Computed values

Calculations on La₄Ru₄AlGa [C2] (+2.4% biaxial strain in the (100) plane, other dimensions held) with HSE06 yield a N(E) within ~0.2 eV of E_F of 0.302 states/eV per atom, an energy relative to the unstrained structure of 14.01 meV atom⁻¹ and a mean biaxial stress (tension positive) of 4.024 GPa. With PBEsol, we obtain for Li₂BaCd₂Ge₂ [R3̄m] a N(E) within ~0.2 eV of E_F of 0.270 states/eV per atom.